Simulation summary

Ga2TaSbO8 (Cmmm, no. 65) (at a pressure of 9 GPa) was studied in r²SCAN0, where its calculated band gap equals 4.75 eV.
Co2SbPO6 (Cmcm, no. 63) was studied in HSE06 hybrid DFT (remark: not the ground state), where its calculated band gap equals 4.16 eV.
Within GGA-PBEsol, LuMn2Si2 (I4/mmm) is found to have a calculated band gap of 0.00 eV.
Within rev-vdW-DF2, CuSn3Zn2O6 (Cmm2, no. 35) is found to have a calculated band gap of 0.00 eV.
Within MS1, Nb4Al3Mo2 (P-3m1) is found to have a calculated band gap of 0.00 eV.
La2GeBr2 (P-3m1, no. 164) (with the lattice vectors of La2SiBr2) was studied in rev-vdW-DF2, where its calculated band gap equals 0.32 eV.
Within GW (G0W0@r²SCAN), Si3Ge5 (R3m, no. 160) (+3% biaxial strain parallel to (0001), zero out-of-plane strain) is found to have a calculated band gap of 0.69 eV.
Ag3AsS4 (Pmn21, no. 31) was studied in GGA-PBEsol, where its calculated band gap equals 0.27 eV.